Compound & Symmetry & Case & Functional & Remark & Result \\
\hline
hexagonal lanthanum sesquioxide & No. 164 & $\mathrm{Au_{i}}$ defect, at the lowest point of the migration energy curve & r2SCAN & a rival form or path lies close; not checked against measurements & minimum principal component of the elastic dipole tensor, charge state +1, Fermi level at the valence band maximum (positive for expansion) 12.6 eV; second-largest principal value of the elastic dipole tensor P$_{ij}$ at q = +1 with the Fermi level at the valence band edge (positive sign for expansion) 14.4 eV; largest principal elastic dipole component, q = +1, Fermi level referenced to and set at the VBM (positive sign for lattice dilation) 31.0 eV \\
α-gallium mononitride & - & $\mathrm{Be_{i}}$–$\mathrm{Fe_{Ga}}$ center, ground-state configuration in each charge state & r2SCAN & not checked against measurements & minimum principal component of the elastic dipole tensor, charge state +2, Fermi level at the valence band maximum (positive for expansion) 9.4 eV; second-largest principal value of the elastic dipole tensor P$_{ij}$ at q = +2 with the Fermi level at the valence band edge (positive sign for expansion) 9.9 eV; largest principal elastic dipole component, q = +2, Fermi level referenced to and set at the VBM (positive sign for lattice dilation) 11.3 eV \\
wurtzite ZnO & P63mc & Ag on Zn's site, in its lowest form at each charge & r2SCAN & a doubtful electronic state; not checked against measurements & minimum principal component of the elastic dipole tensor, charge state +1, Fermi level at the valence band maximum (positive for expansion) 6.1 eV; second-largest principal value of the elastic dipole tensor P$_{ij}$ at q = +1 with the Fermi level at the valence band edge (positive sign for expansion) 6.1 eV; largest principal elastic dipole component, q = +1, Fermi level referenced to and set at the VBM (positive sign for lattice dilation) 7.5 eV \\
hafnium zirconate & No. 7 & $\mathrm{Ti_{Hf}}$–$\mathrm{F_{O}}$ center, chemically ordered alloy, most stable configuration at every charge state & HSE06 & the supercell may bias an open shell's anisotropy; not checked against measurements & minimum principal component of the elastic dipole tensor, charge state -1, Fermi level at the valence band maximum (positive for expansion) 0.0 eV; second-largest principal value of the elastic dipole tensor P$_{ij}$ at q = -1 with the Fermi level at the valence band edge (positive sign for expansion) 3.4 eV; largest principal elastic dipole component, q = -1, Fermi level referenced to and set at the VBM (positive sign for lattice dilation) 7.3 eV \\
3C-SiC & F-43m & O on C's site next to a vacancy of Si, in its lowest form at each charge & HSE06 & not checked against measurements & minimum principal component of the elastic dipole tensor, charge state -1, Fermi level at the valence band maximum (positive for expansion) -6.0 eV; second-largest principal value of the elastic dipole tensor P$_{ij}$ at q = -1 with the Fermi level at the valence band edge (positive sign for expansion) 0.6 eV; largest principal elastic dipole component, q = -1, Fermi level referenced to and set at the VBM (positive sign for lattice dilation) 3.2 eV \\
monoclinic ZrO2 & P21/c & Ca on Zr's site next to Ti on Zr's site, in its lowest form at each charge & r2SCAN & the pair may not be bound; the supercell may bias an open shell's anisotropy; not checked against measurements & minimum principal component of the elastic dipole tensor, charge state -3, Fermi level at the valence band maximum (positive for expansion) 3.8 eV; second-largest principal value of the elastic dipole tensor P$_{ij}$ at q = -3 with the Fermi level at the valence band edge (positive sign for expansion) 4.3 eV; largest principal elastic dipole component, q = -3, Fermi level referenced to and set at the VBM (positive sign for lattice dilation) 18.4 eV \\
alpha-quartz SiO2 & P3221 & Ga on Si's site next to N on O's site, in its lowest form at each charge & r2SCAN & the supercell may bias an open shell's anisotropy; not checked against measurements & P$_{min}$ (q = 0), lowest principal value of the elastic dipole tensor P$_{ij}$ (P > 0 for expansion) 0.0 eV; median of the three elastic dipole tensor eigenvalues for the defect with charge 0 (positive when the crystal tends to expand) 2.5 eV; largest principal value of the elastic dipole tensor in charge state 0 (positive for lattice expansion) 6.8 eV \\
cassiterite (tin(IV) oxide) & - & $\mathrm{Sb_{Sn}}$–$\mathrm{N_{O}}$ center, ground-state configuration in each charge state & r2SCAN & the supercell may bias an open shell's anisotropy; not checked against measurements & minimum principal component of the elastic dipole tensor, charge state +1, Fermi level at the valence band maximum (positive for expansion) -3.6 eV; second-largest principal value of the elastic dipole tensor P$_{ij}$ at q = +1 with the Fermi level at the valence band edge (positive sign for expansion) 0.3 eV; largest principal elastic dipole component, q = +1, Fermi level referenced to and set at the VBM (positive sign for lattice dilation) 3.4 eV \\
β-trisilicon tetranitride & - & $\mathrm{Hf_{Si}}$–$\mathrm{B_{Si}}$ center, ground-state configuration in each charge state & HSE06 & the supercell may bias an open shell's anisotropy; not checked against measurements & P$_{min}$ (q = 0), lowest principal value of the elastic dipole tensor P$_{ij}$ (P > 0 for expansion) 0.9 eV; median of the three elastic dipole tensor eigenvalues for the defect with charge 0 (positive when the crystal tends to expand) 4.9 eV; largest principal value of the elastic dipole tensor in charge state 0 (positive for lattice expansion) 14.4 eV \\
rutile GeO2 & P42/mnm & interstitial Mo, in the lowest form on its migration path & HSE06 & a rival form or path lies close; the supercell may bias an open shell's anisotropy; not checked against measurements & minimum principal component of the elastic dipole tensor, charge state +2, Fermi level at the valence band maximum (positive for expansion) 42.5 eV; second-largest principal value of the elastic dipole tensor P$_{ij}$ at q = +2 with the Fermi level at the valence band edge (positive sign for expansion) 48.3 eV; largest principal elastic dipole component, q = +2, Fermi level referenced to and set at the VBM (positive sign for lattice dilation) 53.6 eV \\
corundum (aluminum(III) oxide) & - & $\mathrm{Si_{Al}}$–$\mathrm{Cl_{O}}$ center, ground-state configuration in each charge state & HSE06 & the pair may not be bound; not checked against measurements & minimum principal component of the elastic dipole tensor, charge state +2, Fermi level at the valence band maximum (positive for expansion) 7.6 eV; second-largest principal value of the elastic dipole tensor P$_{ij}$ at q = +2 with the Fermi level at the valence band edge (positive sign for expansion) 10.4 eV; largest principal elastic dipole component, q = +2, Fermi level referenced to and set at the VBM (positive sign for lattice dilation) 30.7 eV \\
sinoite (disilicon dinitride oxide) & - & $\mathrm{V_{O}}$–$\mathrm{N_{O}}$ center, ground-state configuration in each charge state & HSE06 & not checked against measurements & minimum principal component of the elastic dipole tensor, charge state +1, Fermi level at the valence band maximum (positive for expansion) 5.2 eV; second-largest principal value of the elastic dipole tensor P$_{ij}$ at q = +1 with the Fermi level at the valence band edge (positive sign for expansion) 8.0 eV; largest principal elastic dipole component, q = +1, Fermi level referenced to and set at the VBM (positive sign for lattice dilation) 9.1 eV \\
wurtzite BeO & P63mc & interstitial Ge, in the lowest form on its migration path & HSE06 & a rival form or path lies close; not checked against measurements & P$_{min}$ (q = 0), lowest principal value of the elastic dipole tensor P$_{ij}$ (P > 0 for expansion) 28.1 eV; median of the three elastic dipole tensor eigenvalues for the defect with charge 0 (positive when the crystal tends to expand) 37.5 eV; largest principal value of the elastic dipole tensor in charge state 0 (positive for lattice expansion) 41.6 eV \\
β-gallium sesquioxide & - & $\mathrm{Sn_{Ga}}$–$\mathrm{Be_{Ga}}$ center, ground-state configuration in each charge state & DD-r2SCAN & the supercell may bias an open shell's anisotropy; not checked against measurements & minimum principal component of the elastic dipole tensor, charge state +1, Fermi level at the valence band maximum (positive for expansion) -1.6 eV; second-largest principal value of the elastic dipole tensor P$_{ij}$ at q = +1 with the Fermi level at the valence band edge (positive sign for expansion) -1.2 eV; largest principal elastic dipole component, q = +1, Fermi level referenced to and set at the VBM (positive sign for lattice dilation) 3.8 eV \\
monoclinic hafnium(IV) oxide & No. 14 & $\mathrm{H_{i}}$–$\mathrm{In_{Hf}}$ center, ground-state configuration in each charge state & HSEsol & the supercell may bias an open shell's anisotropy; not checked against measurements & minimum principal component of the elastic dipole tensor, charge state +1, Fermi level at the valence band maximum (positive for expansion) 1.5 eV; second-largest principal value of the elastic dipole tensor P$_{ij}$ at q = +1 with the Fermi level at the valence band edge (positive sign for expansion) 8.4 eV; largest principal elastic dipole component, q = +1, Fermi level referenced to and set at the VBM (positive sign for lattice dilation) 9.0 eV \\
cubic Y2O3 & Ia-3 & Ti on Y's site, in its lowest form at each charge & HSE06 & the supercell may bias an open shell's anisotropy; not checked against measurements & minimum principal component of the elastic dipole tensor, charge state -1, Fermi level at the valence band maximum (positive for expansion) -3.6 eV; second-largest principal value of the elastic dipole tensor P$_{ij}$ at q = -1 with the Fermi level at the valence band edge (positive sign for expansion) -3.6 eV; largest principal elastic dipole component, q = -1, Fermi level referenced to and set at the VBM (positive sign for lattice dilation) -2.1 eV \\
boron nitride & No. 216 & $\mathrm{Au_{i}}$ defect, at the lowest point of the migration energy curve & PBEsol & not checked against measurements & minimum principal component of the elastic dipole tensor, charge state -1, Fermi level at the valence band maximum (positive for expansion) 43.9 eV; second-largest principal value of the elastic dipole tensor P$_{ij}$ at q = -1 with the Fermi level at the valence band edge (positive sign for expansion) 59.5 eV; largest principal elastic dipole component, q = -1, Fermi level referenced to and set at the VBM (positive sign for lattice dilation) 86.4 eV \\
rhombohedral lanthanum aluminium oxide & - & $\mathrm{Mn_{i}}$ defect, at the lowest point of the migration energy curve & HSE06 & rough, as the host's stress is far from linear; a rival form or path lies close; the supercell may bias an open shell's anisotropy; not checked against measurements & P$_{min}$ (q = 0), lowest principal value of the elastic dipole tensor P$_{ij}$ (P > 0 for expansion) 10.2 eV; median of the three elastic dipole tensor eigenvalues for the defect with charge 0 (positive when the crystal tends to expand) 16.0 eV; largest principal value of the elastic dipole tensor in charge state 0 (positive for lattice expansion) 23.3 eV \\
MgO & Fm-3m & Na on Mg's site next to Na on Mg's site, in its lowest form at each charge & HSE06 & the supercell may bias an open shell's anisotropy; not checked against measurements & P$_{min}$ (q = 0), lowest principal value of the elastic dipole tensor P$_{ij}$ (P > 0 for expansion) 6.5 eV; median of the three elastic dipole tensor eigenvalues for the defect with charge 0 (positive when the crystal tends to expand) 13.6 eV; largest principal value of the elastic dipole tensor in charge state 0 (positive for lattice expansion) 16.5 eV \\
diamond cubic elemental silicon & No. 227 & $\mathrm{Te_{Si}}$–$\mathrm{Sn_{Si}}$ center, ground-state configuration in each charge state & r2SCAN & - & minimum principal component of the elastic dipole tensor, charge state +2, Fermi level at the valence band maximum (positive for expansion) 14.3 eV; second-largest principal value of the elastic dipole tensor P$_{ij}$ at q = +2 with the Fermi level at the valence band edge (positive sign for expansion) 15.8 eV; largest principal elastic dipole component, q = +2, Fermi level referenced to and set at the VBM (positive sign for lattice dilation) 15.8 eV \\
bixbyite In2O3 & Ia-3 & Mg on In's site next to Si on In's site, in its lowest form at each charge & DD-r2SCAN & not checked against measurements & P$_{min}$ (q = 0), lowest principal value of the elastic dipole tensor P$_{ij}$ (P > 0 for expansion) -17.6 eV; median of the three elastic dipole tensor eigenvalues for the defect with charge 0 (positive when the crystal tends to expand) -14.1 eV; largest principal value of the elastic dipole tensor in charge state 0 (positive for lattice expansion) -9.5 eV \\